First-principles data

When a surface Zr atom (bonded to 6 O, and to O of the adsorbate; 1.5 Å below the adsorbate-free surface's top heavy atom) beside intact adsorbed EtCOOH on hydroxylated monoclinic ZrO₂(1̄11) surface (4.5 bridging OH/nm²) (adsorbed at a surface density of 0.75 × 10¹⁴ per cm²) is calculated with r²SCAN on r²SCAN+rVV10 geometries (remark: at best metastable, as a reacted form is lower; a bond of the surface opens), the Bader charge on Zr in the ground state is 2.69 e and the Bader atomic charge q(Zr) in the core-hole final state, hole charge counted is 2.75 e.